Calculated properties

crystal	symmetry	functional	result
tetragonal HfRhPtAl	I-4m2	r2SCAN meta-GGA	imaginary part of the interband dielectric function at 3 eV 14; imaginary part of the interband dielectric function at 5 eV 11
orthorhombic PtSi	Cmcm	r2SCAN meta-GGA	imaginary part of the interband dielectric function at 0.5 eV 17; imaginary part of the interband dielectric function at 0.75 eV 16; imaginary part of the interband dielectric function at 1 eV 17; imaginary part of the interband dielectric function at 1.25 eV 27; imaginary part of the interband dielectric function at 1.5 eV 25; imaginary part of the interband dielectric function at 2 eV 16
orthorhombic RhPt2Zn	Cmmm	r2SCAN meta-GGA	imaginary part of the interband dielectric function at 0.5 eV 99; imaginary part of the interband dielectric function at 0.75 eV 52; imaginary part of the interband dielectric function at 1 eV 44; imaginary part of the interband dielectric function at 1.25 eV 36; imaginary part of the interband dielectric function at 1.5 eV 30; imaginary part of the interband dielectric function at 2 eV 19
tetragonal SrFeSn3	I4mm	r2SCAN meta-GGA	imaginary part of the interband dielectric function at 0.5 eV 71; imaginary part of the interband dielectric function at 0.75 eV 42; imaginary part of the interband dielectric function at 1 eV 25; imaginary part of the interband dielectric function at 1.25 eV 23; imaginary part of the interband dielectric function at 1.5 eV 24; imaginary part of the interband dielectric function at 2 eV 24
tetragonal Ni9Ge2S2	I-4m2	r2SCAN meta-GGA	imaginary part of the interband dielectric function at 0.5 eV 65; imaginary part of the interband dielectric function at 0.75 eV 52; imaginary part of the interband dielectric function at 1 eV 53; imaginary part of the interband dielectric function at 1.25 eV 49; imaginary part of the interband dielectric function at 1.5 eV 38; imaginary part of the interband dielectric function at 2 eV 21
rhombohedral PdRh3Te6	R3	r2SCAN meta-GGA	imaginary part of the interband dielectric function at 3 eV 16; imaginary part of the interband dielectric function at 5 eV 4.8
orthorhombic RuPdGaAl	Pmmm	r2SCAN meta-GGA	imaginary part of the interband dielectric function at 0.5 eV 9.0; imaginary part of the interband dielectric function at 0.75 eV 15; imaginary part of the interband dielectric function at 1 eV 17; imaginary part of the interband dielectric function at 1.25 eV 16; imaginary part of the interband dielectric function at 1.5 eV 20; imaginary part of the interband dielectric function at 2 eV 16
tetragonal SrCaRh2Si2	P4mm	r2SCAN meta-GGA	imaginary part of the interband dielectric function at 0.5 eV 23; imaginary part of the interband dielectric function at 0.75 eV 23; imaginary part of the interband dielectric function at 1 eV 21; imaginary part of the interband dielectric function at 1.25 eV 16; imaginary part of the interband dielectric function at 1.5 eV 15; imaginary part of the interband dielectric function at 2 eV 12